[Ni(H2PO4)3(H2O)3]− in water (octahedral, triplet, ligand bound by 3 phosphoryl O, protonated at phosphoryl O ×6; ligand, in any protonation state: phosphate) was studied in ωB97M-V/SMD//B3LYP-D4 with no outer waters, where its lowest Wiberg bond order from Ni to the ligand's phosphoryl O equals 0.17, its highest Wiberg bond order from Ni to the ligand's phosphoryl O equals 0.18, its lowest Wiberg bond order from Ni to water equals 0.15 and its highest Wiberg bond order from Ni to water equals 0.16.